Calculated properties

| Formula | Symmetry | System | Method | Remark | Result |
|---|---|---|---|---|---|
| monoclinic YAl3N4 | Cm, monoclinic | substitutional Sr on the Al site, chemically ordered alloy, 2a site, 4 N neighbors, mean bond length 1.96 Å | DFT-HSE06 | a lower state may be missing; the host's gap may be too narrow; not checked against measurements | acceptor ionization energy (-/0) 0.48 eV; (-/0) acceptor level below the conduction band 3.25 eV |
| Na-doped zincblende ZnO (8.33% cation substitution) with charge-compensating vacancies on 4.17% of the O sites | - | σ = 0, single SQS configuration, Zn44Na4O46 | DFT (LDA) | not checked against measurements | unit-cell parameter a 4.520 Å |
| hydroxylated (-111)-oriented monoclinic HfO2 surface with 2.3 × 10¹⁴ terminal and 2.3 × 10¹⁴ bridging OH per cm² | - | band of the O-H stretch of OH bonded to Mo (one mode per cell) at the reacting site after the step O-MoO2Cl* + H2O → O-MoO2(OH)* + HCl (earlier: MoO2Cl2 binds at O-H and loses Cl as HCl), slab model with a cell area of 1.3 nm² | r²SCAN+rVV10 | not checked against measurements; the product may have lower forms | IR intensity per cell with the field normal to the surface 120 km/mol |
| the gas-phase ligand exchange PtCl2(CO)2 + Ga(CH3)3 → Pt(CH3)Cl(CO)2 + Ga(CH3)2Cl | - | - | transition-state theory with Eckart tunneling on ωB97M-V//ωB97X-D3(BJ) | not checked against measurements | log10 of the ratio of reaction rate to collision rate at 100 °C in the high-pressure limit -10.7; log10 of the ratio of reaction rate to collision rate at 200 °C in the high-pressure limit -9.7; log10 of the ratio of reaction rate to collision rate at 300 °C in the high-pressure limit -9.0; log10 of the ratio of reaction rate to collision rate at 400 °C in the high-pressure limit -8.5 |
| gaseous Ni(Me-amd)I | - | Me-amd: N,N'-dimethylacetamidinate | ωB97M-V//ωB97X-D3(BJ) | - | ground-state spin multiplicity 3 |
| Si(100)-(2×1):H with one H bonded to each Si of every dimer | - | band of the Ru-C stretch of CH bonded to two C and Ru (the higher in wavenumber of 2 such; one mode per cell) at the reacting site after the step Si-H* + RuCp2 → Si-Ru(C5H5)* + CpH, slab model with a cell area of 1.2 nm² | rev-vdW-DF2 | not checked against measurements; the product may have lower forms | IR intensity per cell with the field normal to the surface 0.1 km/mol |
| α-cristobalite SiO2(101) surface with 4.9 single silanol groups/nm² | - | reaction O-H* + SiMe4 → O-SiMe3* + CH4 (first ligand exchange), computational cell spanning 1.63 nm^2 | r²SCAN+rVV10 | - | TS bond length of the new H-C bond 1.17 Å; TS bond length of the new Si-O bond 2.42 Å; saddle-point distance R(O···H) of the bond broken in the reaction 1.57 Å; saddle-point distance R(Si···C) of the bond broken in the reaction 2.28 Å; saddle-point imaginary-mode frequency (lower bound) 245 cm⁻¹ |
| Ga-Zn-O in the amorphous phase (Ga:Zn at. ratio 2:1) | - | O atom (bonded to 3 Ga; 2.84 Å from the defect) at an O vacancy (charge +2; the missing O was bonded to 2 Ga and 1 Zn; nearest metals Zn at 1.9 Å, Ga at 2.5 Å, Ga at 2.8 Å, Ga at 2.8 Å and Ga at 3.2 Å) | DFT-r2SCAN | such values missed their lab check; a learned potential made the glass | C_Q(¹⁷O) 6.14 MHz; asymmetry parameter η of the electric field gradient tensor 0.31 |
| clean Ag(111) single-crystal surface | - | ordered monolayer of the amine C4H11N (R-NH2 → RNH2*, R = butyl), 3.97 molecules/nm², 2 per cell | optB88-vdW on rev-vdW-DF2 geometries | this kind of calculation missed its lab check; such changes were mostly too negative; noisy by about 0.05 eV; not every molecule is bonded to the surface | ΔΦ -1.56 eV |
| antiferrodistortive SrTiO3 | - | substitutional Ag on the Ti site, charge -3, atom: O with 1 Ti at 1.78 Å, 1 Ag at 2.22 Å and 4 Sr at 2.49 to 3.09 Å, 2.2 Å from the defect | PBEsol ΔSCF on r²SCAN geometries | such values missed their lab check | ΔEB(O 1s) relative to the same site in the perfect lattice -0.19 eV; O 1s XPS chemical shift vs. the mean of all oxygen sites in the defect-free crystal -0.20 eV |
| Ge(100)-(2×1), with one H on each dimer atom | - | reaction Ge-H* + Ta(NMe2)5 → Ge-NMe2* + TaH(NMe2)4 (ligand's swap with surface hydrogen), 1.28 nm² cell | rev-vdW-DF2//r²SCAN+rVV10 | not checked against measurements | precursor-state adsorption energy before reaction (negative = bound) -0.73 eV; energy change on going from the separated reactants to the separated products 0.45 eV; ΔE_rxn from the separated reactants to the adsorbed products, prior to desorption -0.18 eV; desorption energy of the gas-phase product 0.63 eV |
| S diffusion along the Σ9 (114)[1-10] STGB in fcc Cu | - | - | RPBE | the same calculation in r2SCAN missed its lab check | Em(S_Cu–V_Cu) along [1-10] 0.53 eV; Em(S_Cu–V_Cu) along [22-1] 0.75 eV; sulfur interstitial or interstitialcy migration barrier in the [1-10] direction 0.32 eV; sulfur interstitial or interstitialcy migration barrier in the [22-1] direction 1.13 eV |
| a parallel bilayer of GaS in AbbA BccB stacking | - | under a vertical pressure of 1 GPa, sites lettered from the bottom, anions in capitals | DFT (LDA) | not checked against measurements | absolute VBM position (referenced to the vacuum above) -5.994 eV; conduction-band minimum (CBM) measured from the upper-surface vacuum level -4.139 eV |
| two-step thermal ALD cycle for Ru on Ru(0001) (Ru(cymene)(chd) followed by H2O) | - | doses: 10 Pa for 2 s then 100 Pa for 10 s, with 5 s purges, chd: 1,3-cyclohexadiene, cymene: p-cymene | a mean-field microkinetic model on optB88-vdW//rev-vdW-DF2 (worse than guessing on published processes) | this model missed its lab check; the model has no sink for the precursor's carbon, so any that stays limits growth; self-limited growth, with solid C favoured | net growth per cycle of ruthenium at a deposition temperature of 300 °C 0.79 atoms/nm² |
| short-circuited Zr/wz-ZnO/Zr heterostructure with all layers (0001)-oriented | - | 8 cation planes thick, hcp Zr strained to fit the film, single domain, at the interface that the polarization points toward | r²SCAN+rVV10 | not checked against measurements; an interface reacted | film–electrode spacing, measured from the outermost cations to the first electrode plane 2.11 Å; buckling of the interfacial electrode plane 0.00 Å; areal Bader charge density of the nearer half of the electrode 21.98 e/nm²; Bader atomic charge averaged over the film's outermost O atoms -1.51 e; z(outermost O) − z(outermost cations) in the film (z pointing outward) 3.47 Å |
| SiHF3_ads → SiHF2_ads + F_ads on silicon-terminated Mo5Si3(110) | - | - | optB88-vdW//rev-vdW-DF2 | the same calculation in rev-vdW-DF2 missed its lab check | activation barrier relative to the adsorbed reactant 0.93 eV; saddle-point energy with respect to the gaseous reactant 0.63 eV |
| am-Ga2O3 | - | Ga atom (bonded to 4 O; 2.85 Å from the defect) at an O vacancy holding one H (charge +1; as H on metal; the missing O was bonded to 3 Ga; nearest metals Ga at 1.7 Å, Ga at 1.9 Å, Ga at 2.8 Å, Ga at 2.9 Å and Ga at 3.2 Å) | DFT-r2SCAN | such values missed their lab check; a learned potential made the glass | C_Q(⁷¹Ga) 35.5 MHz; asymmetry parameter η of the electric field gradient tensor 0.84 |
| titanium-doped ZrO2 in the polar Pca2_1 phase, Ti on 12.5% of cation sites | - | film orientation (111), biaxial strain 0%, one Zr28Ti4O64 SQS, switching path: uniform, via tetragonal | HSE06 on r²SCAN+rVV10 geometries | - | calculated VBM–CBM gap (at the transition state) 4.7 eV |
| heterobilayer of parallel GaSe-type AlS stacked on PtS2 in the AbC BccB configuration | - | stacking listed bottom to top, anions in uppercase, layers strained to a common in-plane lattice constant | HSE06 on r²SCAN+rVV10 geometries | not checked against measurements | valence-band maximum (VBM) energy referenced to the upper vacuum level, at a fraction 0.27 of the path from Γ to K -6.571 eV; VBM weight on layer 1 from the bottom 44 %; VBM weight on layer 2 from the bottom 56 %; conduction band minimum (CBM) relative to the top-side vacuum level, at 0.46 of the way from Γ to M -4.297 eV; proportion of the conduction-band-edge state localised in layer 1 from the bottom 98 %; proportion of the conduction-band-edge state localised in layer 2 from the bottom 2 % |
| gas-phase dissociation As(OH)(OiPr)2⁻ (in loosely held pieces) → As(OH)(OiPr) + OiPr⁻ | - | - | ωB97M-V//ωB97X-D3(BJ) | not checked against measurements | 0 K dissociation energy 2.08 eV |
| the reaction SiH3N(CH3)2* → N(CH3)2* + SiH3* on Si-terminated TaSi2(10-12) precovered with 7.9 Br per nm² | - | 1.53 nm² cell | harmonic transition-state theory on optB88-vdW//rev-vdW-DF2 | the same calculation in rev-vdW-DF2 missed its lab check on clean surfaces' barriers; the layer has a lower arrangement that the search missed; the saddle has no imaginary mode on a rigid slab; the surface itself rearranges; the layer rearranges into a higher form than its reference, and a lower one may exist; may include a further rebuilding of the surface; a lower path, on which other bonds change too, may exist; may be too fast, as any rise to the separated fragments isn't counted | log10 of the reactive uptake coefficient at 300 °C, excluding site blocking by the layer -36.8 |
| rearranged form of amorphous Si3N4 with F and NH, after adsorbing 5.2 HF per nm² | - | removal of one surface atom as SiF4(g), 1.16 nm² cell | RPBE//r²SCAN+rVV10 | not checked against measurements; a rebuilt layer, which a real surface needn't reach; an upper bound; one patch of a glass that a learned potential made | removal energy of the most easily removed site found, with surface species providing any ligands 2.11 eV |
| AlN | - | defect pair of substitutional Zr on the Al site and substitutional Sc on the Al site, charge 0, spin 1/2, about C1 symmetry, nucleus: N with 3 Al at 1.86 to 1.89 Å and 1 Zr at 2.12 Å, 2.12 Å from the atom with the most spin | PBEsol on HSE06 geometries | - | ¹⁴N isotropic hyperfine coupling constant 10.2 MHz; ¹⁴N anisotropic hyperfine constant b (A∥ = a + 2b) 1.71 MHz; CQ(¹⁴N) -0.85 MHz; net spin within the atom's Voronoi cell 0.038 electrons |
| wurtzite SrO with 4 Be on Sr sites in a 16-formula-unit supercell | - | P1, one SQS, σij = 0 | r²SCAN+rVV10 | not checked against measurements; the wurtzite cell is probably only metastable; the wurtzite cell's phonons weren't tested | shortest lattice parameter 3.992 Å; length of the intermediate cell axis 4.086 Å; length of the longest cell axis 5.108 Å; cell volume divided by the number of formula units 35.98 Å³; greatest distance of any atom from its ideal site 1.97 Å |